Relaxed structures from a DFT study of these cases, among others:
- the reaction 1/2 N2(g) → N(surface) on initially bare Al(110), after adsorbing 1.1 N per nm²
- the reaction N(g) → N(surface) on initially bare Al(110), after adsorbing 1.1 N per nm²
- the reaction NH3(g) → N(surface) + 3/2 H2(g) on initially bare Al(110), after adsorbing 1.1 N per nm²
- the removal of one surface atom as Al(g) on initially bare Al(110), after adsorbing 1.1 N per nm²
- the removal of one surface atom as Al(g) on bare Al(110)
- the reaction 1/2 N2(g) → N(surface) on initially bare Al(110), after adsorbing 2.2 N per nm²
- the reaction N(g) → N(surface) on initially bare Al(110), after adsorbing 2.2 N per nm²
- the reaction NH3(g) → N(surface) + 3/2 H2(g) on initially bare Al(110), after adsorbing 2.2 N per nm²

They can include metastable forms and reference structures, such as a clean host or a free molecule. Learned potentials proposed many of the starting structures, and made any amorphous part.

The surface at one coverage (Al64N), relaxed in r2SCAN+rVV10 with the first 24 atoms held:
65
Lattice="11.281 0 0 0 7.9769 0 0 0 29" pbc="T T F"
Al 1.41 1.994 2
Al 4.23 1.994 2
Al 7.051 1.994 2
Al 9.871 1.994 2
Al 1.41 5.983 2
Al 4.23 5.983 2
Al 7.051 5.983 2
Al 9.871 5.983 2
Al 0 0 3.41
Al 2.82 0 3.41
Al 5.641 0 3.41
Al 8.461 0 3.41
Al 0 3.988 3.41
Al 2.82 3.988 3.41
Al 5.641 3.988 3.41
Al 8.461 3.988 3.41
Al 1.41 1.994 4.82
Al 4.23 1.994 4.82
Al 7.051 1.994 4.82
Al 9.871 1.994 4.82
Al 1.41 5.983 4.82
Al 4.23 5.983 4.82
Al 7.051 5.983 4.82
Al 9.871 5.983 4.82
Al 0 0.001 6.197
Al 0 3.987 6.197
Al 2.822 3.992 6.218
Al 5.641 3.995 6.229
Al 8.459 3.992 6.218
Al 2.822 7.974 6.218
Al 5.641 7.971 6.229
Al 8.459 7.974 6.218
Al 1.436 1.994 7.625
Al 4.232 1.994 7.629
Al 7.049 1.994 7.629
Al 9.845 1.994 7.625
Al 1.408 5.983 7.638
Al 9.873 5.983 7.639
Al 4.216 5.983 7.66
Al 7.065 5.983 7.66
Al 2.804 0.016 9.045
Al 8.477 0.016 9.045
Al 0 0.065 8.977
Al 0 3.924 8.976
Al 2.804 3.973 9.045
Al 5.64 4.002 9.029
Al 8.477 3.973 9.045
Al 5.641 7.964 9.029
Al 1.531 5.983 10.431
Al 9.75 5.983 10.432
Al 1.369 1.995 10.524
Al 4.223 1.994 10.451
Al 7.058 1.994 10.451
Al 9.912 1.994 10.524
Al 4.24 5.983 10.527
Al 7.041 5.983 10.527
N 0 5.983 11.559
Al 5.64 0.028 11.806
Al 2.862 0.08 11.846
Al 8.418 0.08 11.846
Al 2.862 3.909 11.846
Al 8.419 3.909 11.846
Al 5.64 3.961 11.806
Al 0 4.095 11.874
Al 0 7.871 11.873

The surface at one coverage (Al64N2), relaxed in r2SCAN+rVV10 with the first 24 atoms held:
66
Lattice="11.281 0 0 0 7.9769 0 0 0 29" pbc="T T F"
Al 1.41 1.994 2
Al 4.23 1.994 2
Al 7.051 1.994 2
Al 9.871 1.994 2
Al 1.41 5.983 2
Al 4.23 5.983 2
Al 7.051 5.983 2
Al 9.871 5.983 2
Al 0 0 3.41
Al 2.82 0 3.41
Al 5.641 0 3.41
Al 8.461 0 3.41
Al 0 3.988 3.41
Al 2.82 3.988 3.41
Al 5.641 3.988 3.41
Al 8.461 3.988 3.41
Al 1.41 1.994 4.82
Al 4.23 1.994 4.82
Al 7.051 1.994 4.82
Al 9.871 1.994 4.82
Al 1.41 5.983 4.82
Al 4.23 5.983 4.82
Al 7.051 5.983 4.82
Al 9.871 5.983 4.82
Al 0 3.988 6.223
Al 2.822 3.991 6.215
Al 5.641 3.99 6.19
Al 8.459 3.991 6.215
Al 0 7.96 6.22
Al 2.816 7.965 6.211
Al 5.641 7.967 6.181
Al 8.465 7.965 6.211
Al 1.399 1.991 7.626
Al 4.189 1.999 7.608
Al 7.092 1.999 7.608
Al 9.882 1.991 7.625
Al 1.42 5.965 7.657
Al 4.236 5.983 7.655
Al 7.045 5.983 7.654
Al 9.861 5.965 7.657
Al 2.808 0 9.042
Al 8.473 0 9.042
Al 5.64 0.071 8.969
Al 5.641 3.931 8.956
Al 0 3.969 9.037
Al 2.815 3.97 9.039
Al 8.466 3.969 9.039
Al 0 7.957 9.03
Al 4.05 5.954 10.442
Al 7.231 5.953 10.441
Al 1.422 1.963 10.485
Al 9.859 1.963 10.484
Al 4.18 2.062 10.5
Al 7.101 2.062 10.499
Al 1.367 5.948 10.527
Al 9.914 5.948 10.526
N 5.64 0.903 10.688
N 5.641 5.957 11.465
Al 0 3.914 11.822
Al 0 7.965 11.819
Al 2.754 3.921 11.887
Al 8.526 3.921 11.887
Al 5.641 4.105 11.887
Al 2.726 7.964 11.949
Al 8.555 7.964 11.949
Al 5.642 7.721 12.163

The surface at one coverage (Al64N4), relaxed in r2SCAN+rVV10 with the first 24 atoms held:
68
Lattice="11.281 0 0 0 7.9769 0 0 0 29" pbc="T T F"
Al 1.41 1.994 2
Al 4.23 1.994 2
Al 7.051 1.994 2
Al 9.871 1.994 2
Al 1.41 5.983 2
Al 4.23 5.983 2
Al 7.051 5.983 2
Al 9.871 5.983 2
Al 0 0 3.41
Al 2.82 0 3.41
Al 5.641 0 3.41
Al 8.461 0 3.41
Al 0 3.988 3.41
Al 2.82 3.988 3.41
Al 5.641 3.988 3.41
Al 8.461 3.988 3.41
Al 1.41 1.994 4.82
Al 4.23 1.994 4.82
Al 7.051 1.994 4.82
Al 9.871 1.994 4.82
Al 1.41 5.983 4.82
Al 4.23 5.983 4.82
Al 7.051 5.983 4.82
Al 9.871 5.983 4.82
Al 0.012 0.002 6.211
Al 2.81 3.985 6.187
Al 5.649 3.99 6.189
Al 8.469 3.981 6.2
Al 11.273 3.976 6.216
Al 2.815 7.967 6.211
Al 5.648 7.968 6.189
Al 8.466 7.974 6.213
Al 1.437 1.972 7.63
Al 4.247 1.967 7.579
Al 7.029 1.978 7.616
Al 9.887 1.963 7.646
Al 1.405 5.967 7.607
Al 4.205 5.98 7.617
Al 7.091 5.996 7.646
Al 9.892 6.003 7.612
Al 0.029 3.938 8.996
Al 2.835 3.973 8.977
Al 8.463 4.034 8.991
Al 5.626 4.092 8.969
Al 2.844 7.926 9.05
Al 5.641 7.871 8.998
Al 8.439 0.042 9.148
Al 0.018 7.954 9.053
Al 4.188 2.009 10.343
Al 7.083 2.282 10.426
Al 9.928 5.848 10.426
Al 1.415 5.917 10.405
Al 1.439 1.922 10.487
Al 10.008 2.043 10.511
Al 4.21 5.977 10.618
Al 7.11 5.781 10.695
N 8.443 1.08 10.82
Al 5.732 0.17 11.71
N 5.665 2.012 11.666
Al 0.001 3.95 11.832
Al 2.64 3.911 11.778
Al 0.092 7.828 11.914
Al 2.707 7.853 11.875
Al 8.745 7.649 12.001
Al 5.228 3.743 12.178
N 4.332 7.077 12.338
N 7.056 6.978 12.361
Al 5.664 5.998 13.167

The surface at one coverage (Al64N6), relaxed in r2SCAN+rVV10 with the first 24 atoms held:
70
Lattice="11.281 0 0 0 7.9769 0 0 0 29" pbc="T T F"
Al 1.41 1.994 2
Al 4.23 1.994 2
Al 7.051 1.994 2
Al 9.871 1.994 2
Al 1.41 5.983 2
Al 4.23 5.983 2
Al 7.051 5.983 2
Al 9.871 5.983 2
Al 0 0 3.41
Al 2.82 0 3.41
Al 5.641 0 3.41
Al 8.461 0 3.41
Al 0 3.988 3.41
Al 2.82 3.988 3.41
Al 5.641 3.988 3.41
Al 8.461 3.988 3.41
Al 1.41 1.994 4.82
Al 4.23 1.994 4.82
Al 7.051 1.994 4.82
Al 9.871 1.994 4.82
Al 1.41 5.983 4.82
Al 4.23 5.983 4.82
Al 7.051 5.983 4.82
Al 9.871 5.983 4.82
Al 0.006 3.998 6.206
Al 2.814 3.998 6.206
Al 5.635 4.005 6.185
Al 8.466 4.005 6.185
Al 0.013 7.958 6.206
Al 2.807 7.958 6.206
Al 5.627 7.967 6.2
Al 8.474 7.967 6.2
Al 1.41 1.977 7.607
Al 4.178 1.966 7.601
Al 7.051 1.977 7.55
Al 9.924 1.966 7.601
Al 7.051 6.048 7.648
Al 1.41 5.979 7.666
Al 4.259 6.001 7.669
Al 9.842 6.001 7.669
Al 5.637 3.887 8.919
Al 8.464 3.887 8.919
Al 0.034 3.959 9.021
Al 2.785 3.959 9.021
Al 0.024 7.96 9.046
Al 2.796 7.96 9.046
Al 5.671 0.169 9.106
Al 8.43 0.169 9.106
Al 7.051 5.873 10.33
Al 4.153 2.048 10.45
Al 9.948 2.047 10.45
Al 4.03 5.954 10.385
Al 10.071 5.954 10.384
Al 1.41 1.872 10.547
Al 1.41 5.921 10.602
N 5.535 0.903 10.847
N 8.566 0.903 10.846
N 5.547 5.883 11.465
N 8.554 5.883 11.465
Al 7.051 1.553 11.795
Al 0.066 3.848 11.9
Al 2.754 3.849 11.901
Al 5.472 4.085 11.931
Al 8.63 4.085 11.932
Al 0.087 7.874 11.997
Al 2.733 7.873 11.997
N 7.051 3.307 12.293
Al 5.477 7.571 12.293
Al 8.625 7.571 12.293
N 7.051 0.133 12.997

The surface at one coverage (Al64N8), relaxed in r2SCAN+rVV10 with the first 24 atoms held:
72
Lattice="11.281 0 0 0 7.9769 0 0 0 29" pbc="T T F"
Al 1.41 1.994 2
Al 4.23 1.994 2
Al 7.051 1.994 2
Al 9.871 1.994 2
Al 1.41 5.983 2
Al 4.23 5.983 2
Al 7.051 5.983 2
Al 9.871 5.983 2
Al 0 0 3.41
Al 2.82 0 3.41
Al 5.641 0 3.41
Al 8.461 0 3.41
Al 0 3.988 3.41
Al 2.82 3.988 3.41
Al 5.641 3.988 3.41
Al 8.461 3.988 3.41
Al 1.41 1.994 4.82
Al 4.23 1.994 4.82
Al 7.051 1.994 4.82
Al 9.871 1.994 4.82
Al 1.41 5.983 4.82
Al 4.23 5.983 4.82
Al 7.051 5.983 4.82
Al 9.871 5.983 4.82
Al 5.645 0.021 6.246
Al 2.797 3.951 6.229
Al 5.644 3.955 6.199
Al 8.457 4 6.191
Al 11.273 4.006 6.197
Al 2.815 7.976 6.224
Al 8.456 7.971 6.206
Al 11.278 7.954 6.233
Al 9.867 1.97 7.546
Al 4.232 5.946 7.463
Al 7.071 1.992 7.615
Al 1.456 5.973 7.622
Al 7.022 6.005 7.587
Al 9.857 5.991 7.598
Al 1.397 1.943 7.658
Al 4.183 1.973 7.663
Al 11.271 3.987 8.982
Al 8.395 4.06 9.036
Al 5.548 3.967 9.072
Al 0.033 7.913 9.137
Al 2.785 3.784 9.225
Al 8.45 7.947 9.223
Al 5.591 0.325 9.321
Al 2.62 0.817 9.948
Al 3.922 6.275 10.02
Al 10.034 2.006 10.243
Al 6.773 6.041 10.316
Al 7.284 2.168 10.449
Al 9.839 5.824 10.414
Al 1.349 5.894 10.405
N 2.413 1.056 11.917
Al 0.548 0.584 11.994
Al 2.702 2.974 11.986
Al 0.002 3.886 11.981
N 10.565 2.097 12.116
Al 8.043 4.462 12.095
Al 4.825 5.167 12.221
N 9.792 5.127 12.317
N 6.656 5.698 12.282
Al 3.852 7.813 12.311
N 7.474 2.719 12.466
Al 8.897 1.553 12.726
N 4.349 3.474 12.661
Al 5.674 2.266 12.78
N 5.408 0.501 13.03
Al 10.06 6.868 12.987
Al 6.864 7.403 12.954
N 8.566 7.875 13.334

The surface at one coverage (Al64N12), relaxed in r2SCAN+rVV10 with the first 24 atoms held:
76
Lattice="11.281 0 0 0 7.9769 0 0 0 29" pbc="T T F"
Al 1.41 1.994 2
Al 4.23 1.994 2
Al 7.051 1.994 2
Al 9.871 1.994 2
Al 1.41 5.983 2
Al 4.23 5.983 2
Al 7.051 5.983 2
Al 9.871 5.983 2
Al 0 0 3.41
Al 2.82 0 3.41
Al 5.641 0 3.41
Al 8.461 0 3.41
Al 0 3.988 3.41
Al 2.82 3.988 3.41
Al 5.641 3.988 3.41
Al 8.461 3.988 3.41
Al 1.41 1.994 4.82
Al 4.23 1.994 4.82
Al 7.051 1.994 4.82
Al 9.871 1.994 4.82
Al 1.41 5.983 4.82
Al 4.23 5.983 4.82
Al 7.051 5.983 4.82
Al 9.871 5.983 4.82
Al 2.769 4.01 6.203
Al 5.662 3.981 6.188
Al 8.469 3.986 6.184
Al 11.267 4.005 6.224
Al 0.003 7.956 6.249
Al 8.461 7.975 6.224
Al 5.621 0.013 6.264
Al 2.81 7.964 6.255
Al 4.173 2.101 7.519
Al 4.25 5.906 7.542
Al 7.012 5.988 7.549
Al 1.374 1.959 7.609
Al 7.029 1.988 7.613
Al 9.891 1.97 7.584
Al 9.9 5.99 7.629
Al 1.471 5.988 7.731
Al 8.35 4.012 9.005
Al 2.791 3.934 9.106
Al 5.518 3.916 9.149
Al 11.254 4.021 9.128
Al 5.53 0.237 9.175
Al 8.436 7.957 9.181
Al 0.148 7.842 9.279
Al 2.467 1.438 10.016
Al 3.085 6.509 9.973
N 3.908 0.239 10.084
Al 6.794 6.049 10.205
Al 9.988 1.932 10.26
Al 7.227 2.108 10.427
Al 9.673 5.83 10.393
Al 3.805 0.171 11.999
N 2.294 1.357 11.991
Al 7.826 4.447 12.029
Al 4.69 5.099 11.958
N 3.264 6.345 11.962
Al 0.546 0.759 12.109
Al 10.927 3.838 12.06
N 6.46 5.738 12.144
N 10.426 2.033 12.191
N 9.54 5.094 12.315
Al 2.626 3.099 12.45
N 7.391 2.713 12.495
Al 8.761 1.509 12.741
Al 1.603 5.953 12.66
N 4.345 3.533 12.781
N 1.254 4.208 12.769
Al 5.63 2.299 12.854
Al 6.738 7.407 12.868
N 5.32 0.537 12.954
N 0.326 7.187 13.023
Al 9.866 6.725 13.083
N 8.446 7.825 13.338

The surface at one coverage (Al64N16), relaxed in r2SCAN+rVV10 with the first 24 atoms held:
80
Lattice="11.281 0 0 0 7.9769 0 0 0 29" pbc="T T F"
Al 1.41 1.994 2
Al 4.23 1.994 2
Al 7.051 1.994 2
Al 9.871 1.994 2
Al 1.41 5.983 2
Al 4.23 5.983 2
Al 7.051 5.983 2
Al 9.871 5.983 2
Al 0 0 3.41
Al 2.82 0 3.41
Al 5.641 0 3.41
Al 8.461 0 3.41
Al 0 3.988 3.41
Al 2.82 3.988 3.41
Al 5.641 3.988 3.41
Al 8.461 3.988 3.41
Al 1.41 1.994 4.82
Al 4.23 1.994 4.82
Al 7.051 1.994 4.82
Al 9.871 1.994 4.82
Al 1.41 5.983 4.82
Al 4.23 5.983 4.82
Al 7.051 5.983 4.82
Al 9.871 5.983 4.82
Al 8.463 0.047 6.09
Al 0.001 0.007 6.155
Al 0.016 3.973 6.231
Al 2.821 7.935 6.193
Al 5.658 7.97 6.181
Al 2.829 3.967 6.254
Al 5.627 4.011 6.295
Al 8.452 3.994 6.296
Al 4.185 1.932 7.524
Al 1.491 1.883 7.576
Al 1.439 5.939 7.56
Al 4.186 6.016 7.65
Al 9.895 5.972 7.559
Al 7.014 2.132 7.706
Al 9.908 2.085 7.677
Al 7.06 6.009 7.673
Al 8.468 0.071 8.744
Al 0.099 7.811 8.948
Al 5.518 7.959 8.993
Al 2.733 7.633 9.318
Al 5.751 4.36 9.417
Al 8.658 3.488 9.704
Al 0.388 2.765 9.758
N 4.268 3.804 10.404
Al 2.803 5.034 10.428
Al 3.893 1.931 10.459
N 1.019 4.333 10.496
Al 10.943 5.657 10.537
N 5.46 0.894 10.596
N 8.365 0.085 10.653
N 9.188 4.995 10.654
Al 7.741 6.175 10.675
Al 10.067 0.982 10.85
Al 7.156 1.596 10.781
Al 4.281 3.791 12.379
N 2.856 5.023 12.445
Al 5.223 0.769 12.492
N 3.769 1.993 12.456
Al 1.11 4.396 12.455
Al 8.291 0.08 12.642
Al 9.267 5.053 12.603
N 11.023 5.692 12.558
N 7.85 6.297 12.722
N 10.053 0.642 12.843
N 6.988 1.364 12.786
Al 0.144 7.387 12.96
Al 2.129 1.596 13.113
Al 3.161 6.697 13.051
Al 6.144 5.889 13.199
N 4.878 7.142 13.243
N 0.828 2.819 13.306
Al 7.266 3.062 13.326
N 5.831 4.138 13.275
Al 10.375 2.39 13.36
N 1.804 7.834 13.396
N 8.995 3.518 13.528
